Simulation summary

Crystal; Case; Functional; Remark; Result
O vacancy with 2 H atoms added near the interface between Al2O3 and GaN(0001); Al2O3/GaN interface #1 (Ga-polar, (0001)), 0.8 Å on the amorphous Al2O3 side; r2SCAN meta-GGA; "one site in one model; the passivant doesn't stay bonded at the defect; a nearby site is lower; a lower state of another sort isn't counted; the same calculation in HSE06 missed its lab check"; transition level above valence band of GaN (+4/+2) 0.09 eV
Si on Ga's site with added H near the interface of SiO2 on the polar faces of GaN; 3.3 Å from the SiO2/Ga-face GaN(0001) interface (interface 1), on the GaN side; HSE06 hybrid DFT; "one site in one model; its depth differs with its charge; this method missed its lab check"; "transition level above valence band of GaN (+2/+1) 2.31 eV; transition level above valence band of GaN (+1/0) 2.65 eV"
O on N's site with added H near the interface of Si3N4 on the polar faces of GaN; 6.0 Å from the Si3N4/N-face GaN(000-1) interface (interface 2), on the GaN side; TASK; "one site in one model; a metastable level in HSE06; the same calculation in HSE06 missed its lab check"; transition level above valence band of GaN (+1/0) 0.63 eV
near-interface H interstitial at HfO2 on GaN(0001); HfO2/GaN(000-1) (N face) interface 2, 0.1 Å into the GaN, 1 N bonded at q = +1, 3 Hf bonded at q = -1; HSE06 hybrid DFT; "one site in one model; includes a wider rearrangement of the stack; not converged with the cell's size; this method missed its lab check"; "transition level above valence band of GaN (+1/-1) 2.43 eV; transition level below conduction band of GaN (+1/-1) 0.78 eV; transition level above valence band of amorphous HfO2 (+1/-1) 3.12 eV; transition level below conduction band of amorphous HfO2 (+1/-1) 2.44 eV"
an N vacancy with added H near the interface of Al2SiO5 on GaN(0001); 1.5 Å into the GaN from interface 1, the Ga face, (0001), of GaN against Al2SiO5; r2SCAN meta-GGA; "one site in one model; one charge is only metastable; the passivant doesn't stay bonded at the defect; includes a wider rearrangement of the stack; its depth differs with its charge; the same calculation in HSE06 missed its lab check"; "transition level above valence band of GaN (+2/+1) 2.96 eV; transition level above valence band of GaN (0/-1) 2.95 eV"